beryllium magnesium cadmium selenide (Be3Mg2CdSe6) (space group C2); HSE06 (remark: doubtful: it includes the strain energy of another functional's geometry); energy of mixing from BeMgSe2 and BeCdSe2 in the P-4m2 structure -0.690 meV/atom